Calculated properties

strained cells' levels (r2SCAN, without spin-orbit coupling) predicts that tetragonal PbTiO3 [P4mm] (temperature: 300, bands: hse06, carriers: holes, doping: 19) has a DP constant for holes of 2.6 eV.

strained cells' levels (r2SCAN, without spin-orbit coupling) gives SrHgO2 [R-3m] (temperature: 300, bands: hse06, carriers: holes, doping: 19) a DP constant for holes of 0.8 eV.

strained cells' levels (r2SCAN, without spin-orbit coupling) predicts that InSbO4 [I4_1md] (temperature: 300, bands: hse06, carriers: holes, doping: 19) has a DP constant for holes of 0.8 eV.

strained cells' levels (r2SCAN, without spin-orbit coupling) gives BePdS2 [P4_2/mmc] (temperature: 300, bands: hse06, carriers: holes, doping: 19) a DP constant for holes of 0.9 eV.

strained cells' levels (r2SCAN, without spin-orbit coupling) gives Bi2MgI2 [R-3m] (temperature: 300, bands: hse06, carriers: holes, doping: 19) a DP constant for holes of 3.3 eV.

strained cells' levels (r2SCAN, without spin-orbit coupling) predicts that KSbS2 [C2/c] (temperature: 300, bands: hse06, carriers: holes, doping: 19) has a DP constant for holes of 0.4 eV.

strained cells' levels (r2SCAN, without spin-orbit coupling) gives CuGaI4 [I-4] (temperature: 300, bands: hse06, carriers: holes, doping: 19) a DP constant for holes of 1.0 eV.

strained cells' levels (r2SCAN, without spin-orbit coupling) predicts that Li2Mg2Se3 [R-3m] (temperature: 300, bands: hse06, carriers: holes, doping: 19) has a DP constant for holes of 3.0 eV.